Calculated properties

hydroxylated α-Al2O3(0001) termination with 15.3 μ-OH/nm², C atom (in CH3O3S, which has no bond to the surface; bonded to 3 H and S) of reacted MeSO3H (split into CH3O3S (with no bond to the surface) and H (on O)), coverage 0.73 per nm²; PBEsol ΔSCF on r2SCAN+rVV10 geometries (remark: not checked against measurements; other products may be lower); C 1s binding energy shift with respect to C bound to 3 H and one S in gaseous methanesulfonic acid -2.06 eV
adsorbate-free Ru (0001) facet, C atom (bonded to 3 H and C) of intact adsorbed BuOH, coverage 0.99 per nm²; RPBE ΔSCF on r2SCAN+rVV10 geometries (remark: not checked against measurements); core-level C 1s binding-energy shift (relative to C bonded to 3 H and C in gaseous BuOH, after adding the adsorbate-free surface's work function) -1.09 eV
H:Si0.5Ge0.5(100)-(2×1) with both atoms of every dimer singly H-terminated, C atom (in C5H3F6O2; bonded to H, O and 2 C) of reacted hexafluoroacetylacetone (enol) (turned into C5H3F6O2 (with H from the slab, on Si)), coverage 0.82 per nm²; HSE06 ΔSCF on r2SCAN+rVV10 geometries (remark: not checked against measurements; one random arrangement of the alloy; other products may be lower); C 1s BE shift from the C site in an isolated Hhfac molecule coordinated to O and 2 C (adjacent non-hydrogen atoms at 1.23, 1.43 and 1.54 Å) -2.65 eV
amorphous InGaZnO4 with a surface OH density of 6.9 nm⁻², C atom (in C2H6GaO; bonded to 3 H and C) of the adsorbed product of the step O-GaEt2* + H2O → O-GaEt(OH)* + C2H6 (earlier: GaEt3 binds at O-H and loses Et as C2H6), coverage 0.86 per nm²; HSE06 ΔSCF on r2SCAN+rVV10 geometries (remark: not checked against measurements; one small patch, and a learned potential made the glass; the surface is metastable, as it has a lower form; the product may have lower forms); BE(C 1s) − BE(C 1s of C bonded to 3 H and C in gaseous GaEt3) -0.18 eV